Calculated properties

1. (101) surface of α-cristobalite SiO$_{2}$ with 4.9 Q³ silanols/nm², band of the bend of OH bonded to Hf and Si (mixed with the Si-O stretch of OH bonded to Si; bend of OH bonded to Si; the higher in wavenumber of 2 such; 2 modes per cell) at the reacting site before the step Hf-O-H* + SiCl4 → Hf-O-SiCl3* + HCl (earlier: HfCl4 binds at O-H and loses Cl as HCl, then H2O replaces the grafted group's Cl with OH, releasing HCl (three times)), slab model with a cell area of 1.6 nm²: r2SCAN+rVV10 (remark: not checked against measurements) IR intensity per cell from the dynamic dipole normal to the surface 17 km/mol